Computed values

DFT (PBEsol) run on lutetium cobalt silicide LuCo₂Si₂ in I4/mmm, wavelength: 633, thickness: 10 finished: b* value = 5, C* = 8, total solar absorptance of a smooth, flat surface = 43 %, luminous transmittance in daylight (10 nm film) = 38 %, hyperbolic bandwidth = 0.00 eV, difference in %R between polarizations (λ = 633 nm) = 31 points
r2SCAN+rVV10 run on indium nitride In₁₃N₃ in R3m, wavelength: 633, thickness: 10 finished: b* value = 3, C* = 3, total solar absorptance of a smooth, flat surface = 18 %, luminous transmittance in daylight (10 nm film) = 21 %, hyperbolic bandwidth = 0.30 eV, difference in %R between polarizations (λ = 633 nm) = 7 points
r2SCAN+rVV10 run on BaKGe₃Te in Cmcm, wavelength: 633, thickness: 10 finished: b* value = 1, C* = 7, total solar absorptance of a smooth, flat surface = 55 %, luminous transmittance in daylight (10 nm film) = 65 %, hyperbolic bandwidth = 1.90 eV, difference in %R between polarizations (λ = 633 nm) = 58 points
DFT (PBEsol) run on Li-Ca-Ga compound LiCaGa in Pnma, wavelength: 350, thickness: 10 finished: b* value = 3, C* = 3, total solar absorptance of a smooth, flat surface = 31 %, luminous transmittance in daylight (10 nm film) = 37 %, hyperbolic bandwidth = 0.00 eV, difference in %R between polarizations (λ = 350 nm) = 19 points
DFT (PBEsol) run on BaMg2Al3 in P6/mmm, wavelength: 250, thickness: 10 finished: b* value = -2, C* = 2, total solar absorptance of a smooth, flat surface = 31 %, luminous transmittance in daylight (10 nm film) = 17 %, hyperbolic bandwidth = 0.00 eV, difference in %R between polarizations (λ = 250 nm) = 7 points